Q: What does optPBE-vdW give for the (11-20) surface of CsY2TlSe4 (space group P-6m2) (4.1 Å film)?
A: The ionisation energy is 5.3 eV.

Task: estimate the HSE12 result for the (11-20) face of cesium bromide (space group P6_3/mmc, #194) (12.4 Å film).
Answer: ionisation energy 6.1 eV
In experiments on CsBr (Pm-3m), the ionisation energy is 7.29 eV (photoelectric threshold).

Task: estimate the hybrid DFT (HSE06) result for the (11-20) face of Ca1 I6 K1 Sb1 (space group P312, #149) (11.8 Å film).
Answer: ionisation energy 6.8 eV

Task: estimate the hybrid DFT (HSE06) result for the (001) face of Cu2 Na2 S4 Zr1 (space group C2/m, #12) (19.5 Å film).
Answer: ionisation energy 3.2 eV

Task: estimate the rVV10 result for a 2D sheet of As1 Br1 Cd1 Hg1 (space group Pmma, #51) (1 layer).
Answer: ionisation energy 5.7 eV

Task: estimate the r2SCAN+D3(BJ) result for the (11-20) face of Au1 Ga1 S2 (space group R-3m, #166) (3.6 Å film).
Answer: ionisation energy 6.4 eV

Q: What does DFT (r2SCAN) give for the (010) face of Al4 Ga1 P2 Sb3 (space group Cm, #8) (8.3 Å film)?
A: The ionisation energy is 5.3 eV.

Task: estimate the DFT (r2SCAN) result for the (110) face of cubic magnesium peroxide (3.4 Å film).
Answer: ionisation energy 6.2 eV

Task: estimate the HSE06+D3 result for a sheet of ZrTeS4 (space group C2/m) (2 layers).
Answer: ionisation energy 6.2 eV

Task: estimate the DFT (LDA) result for the (010) face of Pb4 Se2 Sn1 Te3 (space group Imm2, #44) (12.6 Å film).
Answer: ionisation energy 4.7 eV

Q: What does DFT (LDA) give for a 2D sheet of Bi1 C1 O3 (space group R-3m, #166) (2 layers)?
A: The ionisation energy is 5.7 eV.

Task: estimate the hybrid DFT (HSE06) result for the (010) face of Hg1 S3 Te2 Zn4 (space group Cm, #8) (6.1 Å film).
Answer: ionisation energy 6.1 eV